Simulation summary

With rev-vdW-DF2, we obtain for an ordered monolayer of C6H6O (R-OH → RO* + H*, R = phenyl, H* on a surface anion) on clean rutile GeO2(110) (2.8 molecules/nm², 1 per cell) (remark: this kind of calculation missed its lab check; sensitive to the slab's thickness) a monolayer thickness d between the uppermost atoms of the uncoated substrate and of the molecules, neglecting H of 3.4 Å.